Calculated properties

1. SrTiO3 (perovskite), coherently strained (111) film, biaxial ε_∥ = -3%, C2/m symmetry, referred to pseudocubic axes with c ≥ b ≥ a: PBEsol on r2SCAN+rVV10 geometries (remark: not checked against measurements) mean Born effective charge of O along a -3.25 e, mean Born effective charge of O along b -3.28 e, mean Born effective charge of O along c -3.28 e
2. gas-phase reaction AlCl3 → AlCl2 + Cl: r2SCAN-D4//PBE0-D3(BJ) (remark: not checked against measurements) bond dissociation enthalpy at 298 K 473.1 kJ/mol
3. isolated Co adatom on Ta(110) with 25% Sn in the top layer: r2SCAN+rVV10 (remark: this method missed its lab check on metal adatoms; functionals disagree on its spin; the added element's arrangement is assumed) adsorption energy from the free atom (negative if bound) -4.077 eV
4. H-covered InP(001)-2×2, reaction Si2H6(g) + H* → SiH3* + SiH4(g) (exchange with a surface group; the molecule's Si atom bonds to the surface group's H atom, and the rest of the molecule stays on the surface) at a surface P atom, one H on each dimer, 1.39 nm² cell: r2SCAN+rVV10 (remark: not checked against measurements) adsorption energy before reaction (negative if bound) -0.48 eV, reaction energy (from the separated reactants to the separated products) -0.01 eV, reaction energy (from the separated reactants to the adsorbed products, before desorption) -0.08 eV, desorption energy of the gaseous product 0.07 eV
5. CH3CH2CH2CH3 on Al-terminated γ-TiAl(110): optB88-vdW//rev-vdW-DF2 (remark: the same calculation in rev-vdW-DF2 missed its lab check on binding energies) harmonic free energy of adsorption at 10 Pa (200 °C) 0.69 eV, harmonic free energy of adsorption at 10 Pa (300 °C) 0.91 eV, harmonic free energy of adsorption at 10 Pa (400 °C) 1.13 eV
6. oxidation of the In–P bond in the InP cluster model In(OH)2(H2O)-PH2 by HO2⁻ in water, extra explicit H2O: 3, etchant: 1 mol/L, reaction type: multistep oxidation: ωB97M-V/SMD//B3LYP-D4 (remark: this method missed its lab check; includes the metal's uptake of water; the metal may hold too few waters) electronic energy of the reactant complex relative to the separated reactants -113.5 kJ/mol, electronic energy of the first intermediate relative to the separated reactants (with the bond whole and no new group other than water on the metal after the oxidant has split) -430.6 kJ/mol, electronic energy of the second transition state relative to the separated reactants (In-O forms) -418.9 kJ/mol, electronic energy of the second intermediate relative to the separated reactants (with the bond whole and a new group other than water on the metal after the oxidant has split) -421.2 kJ/mol, electronic energy of the third transition state relative to the separated reactants (2 H transfers) -377.0 kJ/mol, electronic energy of the third intermediate relative to the separated reactants (with the bond whole and a new group other than water on the metal after the oxidant has split) -394.5 kJ/mol
7. Si(110) surface with its remaining dangling bonds terminated by H, reaction SiH3CH3(g) → SiH2CH3* + H* (dissociative adsorption) at two top atoms that surface each other across a trough (bare Si and bare Si), surface supercell of 1.25 nm²: rev-vdW-DF2//r2SCAN+rVV10 (remark: not checked against measurements) adsorption energy before reaction (negative if bound) -0.41 eV, reaction energy (from the separated reactants to the product) -2.39 eV
8. W [Im-3m, no. 229], substitutional Cr on the W site at the 1/2⟨111⟩ edge dislocation, Burgers vector b = 1/2⟨111⟩, ξ = ⟨112⟩, glide on (110), linear defect density of 1 per 7.7 Å: GGA-PBEsol distance from Cr to its nearest atom (in the bulk) 2.7 Å, Löwdin charge of Cr (in the bulk) 0.35 e